Computed values

MS-PBEl predicts that the (110) face of SnTe3 [P4/mmm, tetragonal] (15.7 Å film) (remark: doubtful) has a mean density of states in a window of roughly ±0.2 eV centred on E_F of 0.357 states/eV per atom. MS-PBEl predicts that Pd6STe5 [R32, rhombohedral] has a mean density of states in a window of roughly ±0.4 eV centred on E_F of 0.519 states/eV per atom. DFT-PBEsol gives Ba2SrY3Ag3In3 [Imm2] a formation enthalpy of -0.26 eV per atom. DFT-PBEsol predicts that Fe5GaIr5Ni [P1, triclinic] (remark: not the ground state) has a ρ_calc of 15.12 g/cm3, a mean NN distance of 2.534 Å, an a of 4.443 Å, a lattice parameter b of 5.317 Å, a c lattice constant of 6.897 Å and an average distance d_avg from Ni to the 12 nearest atoms of 2.586 Å. r2SCAN+D3(BJ)-ATM gives Ga2InMg9 [P4/mmm, tetragonal] a mean density of states in a window of roughly ±0.4 eV centred on E_F of 0.368 states/eV per atom. r2SCAN+D3(BJ) gives the neutral F vacancy (next to 1 V) in F8Ge2V [C2/m, monoclinic] (33-atom cell) a net magnetic moment of the simulation cell (spin only) of 4 Bohr magnetons and a largest on-site spin moment of 1.324 Bohr magnetons. hybrid DFT (HSE06) predicts that Mg3La3PdIn2 [P-62m] has a mean density of states in a window of roughly ±0.2 eV centred on E_F of 0.689 states/eV per atom. DFT-PBEsol gives FeGa2Mn [P4/mmm, tetragonal] a mean density of states in a window of roughly ±0.4 eV centred on E_F of 0.727 states/eV per atom, a spin polarization around the Fermi energy of -53.07 % and a largest on-site spin moment of 2.476 Bohr magnetons.